First-principles data

According to DFT-r2SCAN, the (101) surface of Sr2IrO4 (space group I41/acd) (ending in O over SrO and Ir) has an outward relaxation of surface O atoms relative to the slab center of 0.12 Å.

At the DFT-r2SCAN level, CuPt-type In0.5Ga0.5P(11-20) surface (outermost layer InGaP2, subsurface InGaP2) shows an outward relaxation of surface Ga atoms relative to the slab center of -0.54 Å and an outward relaxation of surface In atoms relative to the slab center of -0.31 Å.